Calculated properties

r²SCAN-D4/SMD//B3LYP-D4 run on H2PO4⁻-induced splitting of the Si–N bond of the water-solvated silicon nitride cluster Si(NH2)(OH)2-NH2, associative attack at 1 molar etchant, with 3 more water molecules included explicitly (remark: this method missed its lab check; the change with temperature is unreliable; ωB97M-V's Si-N barriers are far below those from measured etch rates) finished: common logarithm of the transition-state theory (TST) rate per bond per second in 1 molar etchant at 80 °C = 8.8, common logarithm of the transition-state theory (TST) rate per bond per second in 1 molar etchant at 160 °C = 7.8
LC-ωPBE-D3(BJ)/SMD//B3LYP-D4 run on etch reaction of Ge(GeH3)2(OH)-GeH3 with N(CH3)4⁺/OH⁻ (germanium cluster model, Ge-Ge bond breaking, aqueous), 3 additional explicit water molecules, 1 M preassociated etchant, direct pathway without adduct formation (remark: this method missed its lab check; the change with temperature is unreliable; ωB97M-V's barriers for Ge and SiGe are far above those from measured etch rates) finished: log10 of the per-bond transition state theory rate in s⁻¹ at 80 °C with 1 M preformed etchant complex = -0.8
LC-ωPBE-D3(BJ)/SMD//B3LYP-D4 run on H2O attack and B-N bond breaking in B(NH2)2-NHB(NH2)2 (cluster representing boron nitride), in water, associative route in pure H₂O, 3 explicit waters in addition to the reactants (remark: this method missed its lab check; the change with temperature is unreliable) finished: log10(k_Eyring/s⁻¹) per bond at 80 °C in pure water = -2.8, log10(k_Eyring/s⁻¹) per bond at 160 °C in pure water = -1.5
DLPNO-CCSD(T)/CBS//B3LYP-D4 plus ωB97M-V/SMD solvation run on the aqueous cleavage of the Si-P bond of Si(OH)3-PH2 (a cluster model of phosphorus-doped silicon) by water, 3 further explicit waters, in pure water, associative path (remark: this method missed its lab check; the change with temperature is unreliable) finished: log10(k_Eyring/s⁻¹) per bond at 80 °C in pure water = -2.7, log10(k_Eyring/s⁻¹) per bond at 160 °C in pure water = -1.6
ωB97M-V/C-PCM//B3LYP-D4 run on the aqueous cleavage of the Si-O bond of Si(OH)3-OSi(OH)2F (a cluster model of SiO2) by HF2⁻, 3 further explicit waters, etchant at 1 mol/L, associative path (remark: this method missed its lab check; the change with temperature is unreliable) finished: common logarithm of the transition-state theory (TST) rate per bond per second in 1 molar etchant at 80 °C = 4.8
r²SCAN-D4/SMD//B3LYP-D4 run on GeH(SiH3)2-GeH3 SiGe cluster model with its Ge-Ge bond oxidized by peroxyacetic acid in aqueous solution, single-step oxidation in 1 M etchant, 3 extra water molecules treated explicitly (remark: this method missed its lab check; B3LYP-D4 and ωB97M-V disagree, so the saddle may be misplaced; ωB97M-V's barriers for Ge and SiGe are far above those from measured etch rates) finished: common logarithm of the transition-state theory (TST) rate per bond per second in 1 molar etchant at 25 °C = -3.7
DLPNO-CCSD(T)/CBS//B3LYP-D4 plus ωB97M-V/SMD solvation run on Si-O bond cleavage of cluster Si(OSiH3)(OH)2-OH (modelling SiO2) by aqueous OH⁻, associative attack at 1 molar etchant, with 3 more water molecules included explicitly (remark: this method missed its lab check; the change with temperature is unreliable) finished: common logarithm of the transition-state theory (TST) rate per bond per second in 1 molar etchant at 80 °C = 4.3
PBE0-D3(BJ)/SMD//B3LYP-D4 run on aqueous-phase germanium–silicon bond oxidation of GeH(SiH3)(OH)-SiH3 (a model cluster for SiGe) with H2O2 as the oxidant and F⁻ present, multi-step oxidation pathway, 3 extra explicit waters, 1 mol L⁻¹ pre-associated etchant (remark: this method missed its lab check; the change with temperature is unreliable; ωB97M-V's barriers for Ge and SiGe are far above those from measured etch rates) finished: log10 of the per-bond transition state theory rate in s⁻¹ at 80 °C with 1 M preformed etchant complex = -0.8
LC-ωPBE-D3(BJ)/SMD//B3LYP-D4 run on the aqueous oxidation of the Si-Si bond of SiH(SiH3)(OH)-SiH3 (a cluster model of silicon) by H2O2 with F⁻, 3 further explicit waters, etchant at 1 mol/L, its parts already together, multistep oxidation (remark: this method missed its lab check; the change with temperature is unreliable) finished: log10 of the per-bond transition state theory rate in s⁻¹ at 80 °C with 1 M preformed etchant complex = -2.5
LC-ωPBE-D3(BJ)/SMD//B3LYP-D4 run on the aqueous cleavage of the Si-H bond of Si(OSiH3)2(SiH3)-H (a cluster model of silicon's native oxide) by HF2⁻ with NH4⁺, 3 further explicit waters, etchant at 1 mol/L, its parts already together, associative path (remark: this method missed its lab check; the change with temperature is unreliable) finished: log10 of the per-bond transition state theory rate in s⁻¹ at 80 °C with 1 M preformed etchant complex = 1.5
ωB97M-V/C-PCM//B3LYP-D4 run on the aqueous cleavage of the B-O bond of B(OH)2-OPO(OH)2 (a cluster model of borophosphosilicate glass) by water (helped by H3PO4), 3 further explicit waters, etchant at 1 mol/L, associative path (remark: this method missed its lab check; the change with temperature is unreliable) finished: common logarithm of the transition-state theory (TST) rate per bond per second in 1 molar etchant at 80 °C = 6.0
r²SCAN-D4/SMD//B3LYP-D4 run on aqueous cleavage of the Zn-O bond of Zn(OH)(H2O)2-OZn(OH)(H2O)2 (a cluster model of an oxide of In, Ga, Zn or Sn, such as IGZO or ITO) by NH2OH (by its O), 3 added explicit waters, c(etchant) = 1 mol/L, via initial addition of the new group to the metal (remark: this method missed its lab check; the change with temperature is unreliable; the metal has fewer neighbors than in many solids, so may react far more easily than its film; the metal may hold too few waters; ωB97M-V's barriers on metals are below measured ones; forms with a further bridge, which can be much lower, were left out) finished: common logarithm of the transition-state theory (TST) rate per bond per second in 1 molar etchant at 80 °C = 8.2
PBE0-D3(BJ)/SMD//B3LYP-D4 run on the aqueous cleavage of the Si-H bond of SiH3-H by NH2O⁻, 3 further explicit waters, etchant at 1 mol/L, associative path (remark: this method missed its lab check; the change with temperature is unreliable) finished: common logarithm of the transition-state theory (TST) rate per bond per second in 1 molar etchant at 80 °C = 2.2
r²SCAN-D4/SMD//B3LYP-D4 run on wet-etch step in which aqueous F⁻ breaks the Hf-O bond of the HfO2 cluster model Hf(OH)3-OHf(OH)3, 4 added explicit waters, c(etchant) = 1 mol/L, via initial addition of the new group to the metal (remark: this method missed its lab check; the change with temperature is unreliable; the metal has fewer neighbors than in many solids, so may react far more easily than its film; the metal may hold too few waters; ωB97M-V's barriers on metals are below measured ones; forms with a further bridge, which can be much lower, were left out) finished: common logarithm of the transition-state theory (TST) rate per bond per second in 1 molar etchant at 80 °C = 5.1
PBE0-D3(BJ)/SMD//B3LYP-D4 run on Si(NH2)2-NH Si-N bond of the silicon nitride model ring Si(NH2)2NH(SiH2NH)3 broken by HF with H3O⁺ in water, 1 M pre-complexed etchant, +3 explicit H2O, associative route (remark: this method missed its lab check; the change with temperature is unreliable; another path, with a much lower barrier, may be taken instead; ωB97M-V's Si-N barriers are far below those from measured etch rates) finished: log10 of the per-bond transition state theory rate in s⁻¹ at 80 °C with 1 M preformed etchant complex = 6.3
PBE0-D3(BJ)/SMD//B3LYP-D4 run on aqueous reaction WO2(OH)-NHWO2OH + F⁻ (W–N cleavage, cluster model of an oxidized W nitride surface), 3 added explicit waters, c(etchant) = 1 mol/L, via initial addition of the new group to the metal (remark: this method missed its lab check; the change with temperature is unreliable; the metal has fewer neighbors than in many solids, so may react far more easily than its film; the metal may hold too few waters; ωB97M-V's barriers on metals are below measured ones; forms with a further bridge, which can be much lower, were left out) finished: common logarithm of the transition-state theory (TST) rate per bond per second in 1 molar etchant at 80 °C = 10.5
PBE0-D3(BJ)/SMD//B3LYP-D4 run on wet-etch step hydrolysing the Ge-H bond of GeH(SiH3)2-H (SiGe cluster model) with water and assisting NH3, 3 extra explicit H2O, [etchant] = 1 M, direct route, no adduct (remark: this method missed its lab check; the change with temperature is unreliable; ωB97M-V's barriers for Ge and SiGe are far above those from measured etch rates) finished: common logarithm of the transition-state theory (TST) rate per bond per second in 1 molar etchant at 80 °C = -8.5
r²SCAN-D4/SMD//B3LYP-D4 run on acid hydrolysis of the Al–Sb bond in the AlSb cluster model Al(OH)2(H2O)-SbH2 by aqueous H3O⁺, hydrolysis reaction, 3 additional explicit waters, etchant concentration 1 mol/L (remark: this method missed its lab check; the change with temperature is unreliable; the metal has fewer neighbors than in many solids, so may react far more easily than its film; the metal may hold too few waters; ωB97M-V's barriers on metals are below measured ones) finished: common logarithm of the transition-state theory (TST) rate per bond per second in 1 molar etchant at 80 °C = 7.9, common logarithm of the transition-state theory (TST) rate per bond per second in 1 molar etchant at 160 °C = 7.7
r²SCAN-D4/SMD//B3LYP-D4 run on peracetic acid oxidation of the Ge–Ge bond of the Ge model cluster Ge(GeH3)2(OH)–GeH3 in water, single-step oxidation in 1 M etchant, 3 extra water molecules treated explicitly (remark: this method missed its lab check; another saddle is lower in this method; ωB97M-V's barriers for Ge and SiGe are far above those from measured etch rates) finished: common logarithm of the transition-state theory (TST) rate per bond per second in 1 molar etchant at 25 °C = -1.2
r²SCAN-D4/SMD//B3LYP-D4 run on aqueous cleavage of the Si-N bond of Si(SiH3)2(NH2)-NHSiH3 (a cluster model of silicon-rich nitride) by water (helped by H3PO4), associative attack at 1 molar etchant, with 3 more water molecules included explicitly (remark: this method missed its lab check; the change with temperature is unreliable; probably overstates the barrier, as another protonated group would leave first; ωB97M-V's Si-N barriers are far below those from measured etch rates) finished: common logarithm of the transition-state theory (TST) rate per bond per second in 1 molar etchant at 80 °C = 6.9, common logarithm of the transition-state theory (TST) rate per bond per second in 1 molar etchant at 160 °C = 7.9
ωB97M-V/C-PCM//B3LYP-D4 run on Al-O bond breaking by H3PO4(aq) in Al2O3 modeled as an Al(OH)2(H2O)-OAl(OH)2(H2O) cluster, 3 added explicit waters, c(etchant) = 1 mol/L, via initial addition of the new group to the metal (remark: this method missed its lab check; the change with temperature is unreliable; the metal has fewer neighbors than in many solids, so may react far more easily than its film; the metal may hold too few waters; ωB97M-V's barriers on metals are below measured ones; forms with a further bridge, which can be much lower, were left out) finished: common logarithm of the transition-state theory (TST) rate per bond per second in 1 molar etchant at 80 °C = 4.5, common logarithm of the transition-state theory (TST) rate per bond per second in 1 molar etchant at 160 °C = 6.0
ωB97M-V/C-PCM//B3LYP-D4 run on the aqueous oxidation of the Ge-Ge bond of GeH(OH)2-GeH3 (a cluster model of germanium) by H2SO5, 3 further explicit waters, etchant at 1 mol/L, its parts already together, multistep oxidation (remark: this method missed its lab check; the change with temperature is unreliable; B3LYP-D4 and ωB97M-V disagree, so the saddle may be misplaced; probably too high, as this functional overestimates saddles with a long O-O bond; ωB97M-V's barriers for Ge and SiGe are far above those from measured etch rates) finished: log10 of the per-bond transition state theory rate in s⁻¹ at 80 °C with 1 M preformed etchant complex = -5.1, log10 of the per-bond transition state theory rate in s⁻¹ at 130 °C with 1 M preformed etchant complex = -4.1
PBE0-D3(BJ)/SMD//B3LYP-D4 run on Si–Si bond-breaking reaction between HF2⁻ and SiF3-Si(SiH3)(GeH3)2, a cluster model for SiGe, in water, associative attack at 1 molar etchant, with 3 more water molecules included explicitly (remark: this method missed its lab check; the change with temperature is unreliable; a lower path may exist) finished: common logarithm of the transition-state theory (TST) rate per bond per second in 1 molar etchant at 80 °C = 6.5
ωB97M-V/C-PCM//B3LYP-D4 run on the aqueous cleavage of the Hf-N bond of Hf(OH)3-NHHf(OH)3 (a cluster model of the oxidised surface of a nitride of Hf) by H3PO4, 3 further explicit waters, etchant at 1 mol/L, a path on which the metal first binds the new group (remark: this method missed its lab check; another path, with a much lower barrier, may be taken instead; rough, as its top isn't a saddle; the metal has fewer neighbors than in many solids, so may react far more easily than its film; the metal may hold too few waters; ωB97M-V's barriers on metals are below measured ones; forms with a further bridge, which can be much lower, were left out) finished: common logarithm of the transition-state theory (TST) rate per bond per second in 1 molar etchant at 25 °C = -0.1